Computed values

V3Mn4HgO12 (R-3) / PBE+U / lattice parameter along the a axis 10.84 Å / c-axis lattice parameter 6.397 Å
Nb4VN5 (P-6m2), +1% biaxial strain in the (0001) plane / PBEsol / lattice parameter along the a axis 2.928 Å / c-axis lattice parameter 14.00 Å / crystallographic density Dx 7.870 g/cm3 / avg. NN distance rNN 2.185 Å / minimum first-shell coordination distance d_min of Nb 2.209 Å / longest Nb–neighbour distance in the first coordination sphere 2.218 Å
MnSe (Cmc2_1) / PBEsol / lattice parameter along the a axis 4.056 Å / b 6.820 Å / c-axis lattice parameter 6.680 Å / crystallographic density Dx 4.813 g/cm3 / avg. NN distance rNN 2.458 Å / minimum first-shell coordination distance d_min of Se 2.458 Å [measured: MnSe (cubic, Fm-3m): density 5.45 g/cm³ (298 K)]
V6LiO15 (Cm) / PBE+U / lattice parameter along the a axis 15.89 Å / b 3.667 Å / c-axis lattice parameter 10.30 Å / conventional unit cell angle β 109.8 deg